{"compound": "C1 Ge1 Zn1", "space_group": "P-3", "method": "DFT-r2SCAN", "magnetic moment [μB per atom]": 0.00}
{"compound": "NiSn2Te3 (nickel tin telluride)", "space_group": "Pc", "method": "r2SCAN+rVV10", "formation energy per atom [eV/atom]": -0.22}
{"compound": "MnCo2As2 (manganese cobalt arsenide)", "space_group": "R3m", "method": "r2SCAN+rVV10", "formation energy per atom [eV/atom]": -0.15}
{"compound": "As4 Ge1 Sn2", "space_group": "P-1", "method": "r2SCAN+rVV10", "calculated bandgap energy [eV]": 0.32}